Simulation summary

crystal	symmetry	case	theory	remark	highest-frequency Γ mode without LO–TO splitting [1/cm]
InAlCdO₄	R3m	-	GGA-PBEsol	without LO-TO splitting	672
CuAu-ordered Ga2SbAs	P-4m2	+0.75% biaxial strain in the (100) plane	PW91	without LO-TO splitting	232